crystal	case	theory	remark	distance from Rh to its nearest atom [Å]
Rh atom inserted into amorphous LaAlO3	charge +3, mean over cells' lowest sites	DFT (r2SCAN)	this method missed its lab check; a learned potential made the glass	1.92
Rh atom inserted into amorphous HfAl2O5	charge -1, mean over cells' lowest sites	DFT (r2SCAN)	this method missed its lab check; a learned potential made the glass	2.08